TiMoCu6 [Pmm2] | PET-OMAD-S (machine-learned potential) | shear modulus (Hill average): 66.20 GPa | Young's modulus (Hill average): 174.9 GPa | Poisson's ratio (Hill average): 0.321 | longitudinal speed of sound in a polycrystal: 5.346 km/s | transverse speed of sound in a polycrystal: 2.746 km/s | elastic Debye temperature: 395.4 K
Ga3AlAs3Bi [Amm2] | PET-OMAD-S+D3(BJ) (machine-learned potential) | shear modulus (Hill average): 28.88 GPa | Young's modulus (Hill average): 74.86 GPa | Poisson's ratio (Hill average): 0.296 | longitudinal speed of sound in a polycrystal: 4.145 km/s | transverse speed of sound in a polycrystal: 2.231 km/s | elastic Debye temperature: 257.2 K
NbTi2Si2Ge [P2/m] | PET-MAD-S 1.6 (machine-learned potential) | shear modulus (Hill average): 50.54 GPa | Young's modulus (Hill average): 133.7 GPa | Poisson's ratio (Hill average): 0.323 | longitudinal speed of sound in a polycrystal: 5.840 km/s | transverse speed of sound in a polycrystal: 2.987 km/s | elastic Debye temperature: 399.5 K
cubic perovskite CaTiO3 | LDA | shear modulus (Hill average): 116.8 GPa | Young's modulus (Hill average): 294.7 GPa | elastic constant C11: 400.7 GPa | elastic constant C12: 108.1 GPa | elastic constant C44: 100.5 GPa; vs measured: CaTiO3 (perovskite, Pnma): shear modulus 104 GPa
Fe6GaSn [P-6m2] | PET-OMat-S (machine-learned potential) | shear modulus (Hill average): 56.40 GPa | Young's modulus (Hill average): 145.5 GPa | elastic constant C11: 186.8 GPa | elastic constant C12: 80.86 GPa | elastic constant C13: 67.26 GPa | elastic constant C33: 234.3 GPa
B2NAs [P-4m2] | PBEsol | shear modulus (Hill average): 173.3 GPa | Young's modulus (Hill average): 406.3 GPa | elastic constant C11: 437.5 GPa | elastic constant C12: 56.24 GPa | elastic constant C13: 106.8 GPa | elastic constant C33: 446.0 GPa
Si | LDA | shear modulus (Hill average): 62.92 GPa | Young's modulus (Hill average): 154.9 GPa | elastic constant C11: 159.8 GPa | elastic constant C12: 63.92 GPa | elastic constant C44: 75.49 GPa; vs measured: shear modulus 68.1 GPa (isotropic-solid value), Young's modulus 179 GPa, C11 167 GPa, C12 65 GPa (cubic, single crystal), C44 79.6 GPa (cubic, single crystal, 298 K)
MgAl2O4 [Fd-3m], on the lattice of MgRh2O4 | PBEsol | shear modulus (Hill average): 80.34 GPa | Young's modulus (Hill average): 188.8 GPa | elastic constant C11: 158.1 GPa | elastic constant C12: 66.16 GPa | elastic constant C44: 116.7 GPa; vs measured: unstrained MgAl2O4 (Fd-3m): shear modulus 108 GPa; unstrained MgAl2O4 (cubic, Fd-3m): C12 153 GPa (single crystal), C44 154.8 GPa (single crystal, 298 K); unstrained MgAl2O4 (spinel, Fd-3m): Young's modulus 260 GPa (298 K), C11 282 GPa (single crystal, 298 K, adiabatic)